Simulation summary

[HSE06 ΔSCF on r²SCAN+rVV10 geometries] clean α-Al2O3(0001), surface Al atom (bonded to 3 O, and to F of the adsorbate; 0.3 Å above the adsorbate-free surface's top heavy atom) beside reacted WF6 (split into F4W (on Al and O) and 2 × F (on Al)), θ = 0.73 nm⁻² (remark: its lab check passed, but had no case like this; its calibration, in a metal, may not carry over; other products may be lower): Al 2p3/2 XPS binding energy referred to the vacuum level of the surface before adsorption and calibrated to a single measured peak = 79.17 eV